Computed values

According to DFT (PBEsol), an ordered substitutional alloy with Co occupying 1/16 of the Ru sites in ruthenium metal (Ru) in P63/mmc (Ru15Co (P-6m2), uncharged cell, stretched in the [0001] direction with all other strains free to relax) (remark: may be of another magnetic state) has a true tensile stress (at 12.2% tensile strain) of 42.3 GPa, a true tensile stress (at 12.5% tensile strain) of 42.2 GPa, a true tensile stress (at 12.8% tensile strain) of 42.0 GPa, a true tensile stress (at 13.1% tensile strain) of 41.8 GPa, a true tensile stress (at 13.8% tensile strain) of 41.4 GPa and a true tensile stress (at 15% tensile strain) of 40.4 GPa.